| Compound | System | Theory | Remark | Shortest H-Ni distance (adsorbate H, surface Ni) [angstrom] | Shortest H-Al distance (adsorbate H, surface Al) [angstrom] |
|---|---|---|---|---|---|
| atomic H adsorbed on Al/Ni-terminated NiAl(110) precovered with 2.4 (Cp) per nm² | periodic surface cell of 1.64 square nanometres | rev-vdW-DF2 | the search may have missed a lower arrangement of the layer | 1.70 | 1.92 |